Simulation summary

| formula | space group | system | theory | remark | result |
|---|---|---|---|---|---|
| Hf2Ta2V3C7 | R-3m, #166 | Zr substitutional on Ta, x_Zr = 16.7% | BLYP | - | electronic DOS in a window of about ±0.4 eV centered on the Fermi energy 0.419 states/eV per atom |
| V6AlSn | Pm-3 | Cd substituting for Al, 1 in 4 | PET-OMat-S (machine-learned potential) | - | substitution energy 1.76 eV |
| RuRh2NiAl4 | Amm2 | neutral Ni-on-Rh antisite (site 1 of 2), 32-atom cell | LDA | - | electronic DOS in a window of about ±0.4 eV centered on the Fermi energy 0.364 states/eV per atom |
| Sc3TiN4 | Cmmm, #65 | neutral antisite Ti on the Sc sublattice (site 1 of 2), 32 atoms per supercell | r2SCAN | - | mean outward NN displacement Δr around the defect -0.054 Å; maximum host-atom displacement 0.057 Å |
| ordered Sn0.25Ge0.6875Si0.0625 | P3m1, #156 | Pb substitutional on Sn (site 3 of 4), 1 out of 12 | optPBE-vdW | - | electronic DOS in a window of about ±0.4 eV centered on the Fermi energy 0.156 states/eV per atom |
| HoNi2Ge2 | I4/mmm, #139 | - | PBEsol+SOC | not the ground state | calculated band gap 0.00 eV |
| Cs2NiCl5 | I4mm | (100) surface, 7.2 Å film | r2SCAN | - | surface energy γ 0.14 J/m2 |
| Au5Cu4 | I4/mmm, #139 | (001) surface plane, t_film = 7.3 Å | EAM (force field) | - | surface energy γ 1.30 J/m2 |
| Rb2SrCdAs2 | P-4m2, #115 | - | MS1 | - | calculated largest gap near EF 0.825 eV; calculated HOMO-LUMO gap 0.825 eV |
| WGa4 | Im-3m, #229 | neutral Ga vacancy, in the tungsten-rich limit, using a cell of 40 atoms | PBEsol | - | defect formation enthalpy ΔHf 3.60 eV |
| YZnSbO | P4/nmm, #129 | (100) surface plane, t_film = 4.0 Å | HSE06 | - | calculated minimum direct energy gap 1.088 eV |
| CdI2 | - | sheet | r²SCAN+rVV10 | - | electron affinity 3.73 eV |